## amine-functionalized monoclinic HfO2(001) bearing 3.8 bridging NH2 and 3.8 bridging OH groups per square nanometer, reaction [C4H9S]* + HfCl4 → Cl* + [C4H9S]HfCl3 at a full inhibitor layer of butanethiol (bound by BuSH + NH2* → C4H9S* + NH3; 3.8 per nm²), 1.06 nm² cell, gas at 10 Pa
transition-state theory on ωB97M-V//r²SCAN+rVV10 results
remark: not checked against measurements; from a constrained structure, not a true saddle; in the adsorbed product the ligand only bridges to the surface; the constraint may raise the top; the slab has a lower form; with estimated vibrations
lg(r_net / s⁻¹) per site, competing pathways excluded, T = 150 °C: -8.6
lg(r_net / s⁻¹) per site, competing pathways excluded, T = 250 °C: -7.1
lg(r_net / s⁻¹) per site, competing pathways excluded, T = 350 °C: -6.1

## clean (110) facet of W, reaction MoCp2H2 → C10H11Mo* + H* (by C-H scission; MoCp2H2 = bis(cyclopentadienyl)dihydridomolybdenum) at a full inhibitor layer of bis(dimethylamino)dimethylsilane (bound by SiMe2(NMe2)2 → SiC4H12N* + C2H6N*; 1.3 per nm²), 1.48 nm² cell, gas at 10 Pa
transition-state theory on rev-vdW-DF2//r²SCAN+rVV10 results
remark: not checked against measurements; an unconfirmed saddle; assumes that the H is carried off; other bonds change too; the inhibitors move aside, over an unknown barrier; the top may be a constrained point on the way into the layer; with estimated vibrations
lg(r_net / s⁻¹) per site, competing pathways excluded, T = 150 °C: -5.5
lg(r_net / s⁻¹) per site, competing pathways excluded, T = 250 °C: -4.7
lg(r_net / s⁻¹) per site, competing pathways excluded, T = 350 °C: -4.0

## bare TiN(100) surface, reaction LaCp3 → La(C5H5)2* + C5H5* (LaCp3 = tris(cyclopentadienyl)lanthanum) at a full inhibitor layer of aniline (bound by aniline → C6H6N* + ½ H2; 4.5 per nm²), less one molecule per cell,, 1.78 nm² cell, gas at 10 Pa
transition-state theory on optB88-vdW//r²SCAN+rVV10 results
remark: not checked against measurements; from a constrained structure, not a true saddle; its electronic state is in doubt; the final products' energy is unknown; the inhibitors move aside, over an unknown barrier; with estimated vibrations
lg(r_net / s⁻¹) per site, competing pathways excluded, T = 150 °C: -50.8
lg(r_net / s⁻¹) per site, competing pathways excluded, T = 250 °C: -41.2
lg(r_net / s⁻¹) per site, competing pathways excluded, T = 350 °C: -34.7

## amorphous SiO2 with 4.1 OH/nm², functionalized by O-H* + WCl5 → O-WCl4* + HCl, reaction WCl4* + H2 → WHCl3* + HCl, 1.45 nm² cell, gas at 10 Pa
transition-state theory on r²SCAN+rVV10 results
remark: not checked against measurements; one patch of a glass that a learned potential made; the precursor's own reaction is doubtful; the saddle may be that of another motion; the slab has a lower form
lg(r_net / s⁻¹) per site, competing pathways excluded, T = 150 °C: -9.4
lg(r_net / s⁻¹) per site, competing pathways excluded, T = 250 °C: -6.6
lg(r_net / s⁻¹) per site, competing pathways excluded, T = 350 °C: -4.7
lg(r_net / s⁻¹) per site, competing pathways excluded, T = 450 °C: -3.4

## clean (100) facet of Cu, reaction HfCp(NMe2)3 → Hf(NMe2)3* + C5H5* (HfCp(NMe2)3 = (cyclopentadienyl)tris(dimethylamido)hafnium), 1.01 nm² cell, gas at 10 Pa
transition-state theory on optB88-vdW//r²SCAN+rVV10 results
remark: r2SCAN+rVV10 missed its lab check on sticking probabilities; a higher saddle may lie on the way; crowded by its periodic images; the adsorbed molecule has a nearly broken bond; the product can fall back, so it assumes a further step that takes 1 s; with estimated vibrations
lg(r_net / s⁻¹) per site, competing pathways excluded, T = 150 °C: 1.3
lg(r_net / s⁻¹) per site, competing pathways excluded, T = 250 °C: -0.2
lg(r_net / s⁻¹) per site, competing pathways excluded, T = 350 °C: -2.8
lg(r_net / s⁻¹) per site, competing pathways excluded, T = 450 °C: -4.8

## clean (0001) facet of Ru, reaction [C2H5O]* + Ru(EtCp)(dmpd) → dmpd* + [C2H5O]Ru(EtCp) (Ru(EtCp)(dmpd) = (2,4-dimethylpentadienyl)(ethylcyclopentadienyl)ruthenium) at a full inhibitor layer of ethanol (bound by EtOH → C2H5O* + ½ H2; 5.7 per nm²), less one molecule per cell,, 1.57 nm² cell, gas at 10 Pa
transition-state theory on rev-vdW-DF2//r²SCAN+rVV10 results
remark: not checked against measurements; from a constrained structure, not a true saddle; the separated products may be too high; with estimated vibrations
lg(r_net / s⁻¹) per site, competing pathways excluded, T = 150 °C: -35.9
lg(r_net / s⁻¹) per site, competing pathways excluded, T = 250 °C: -29.3
lg(r_net / s⁻¹) per site, competing pathways excluded, T = 350 °C: -24.7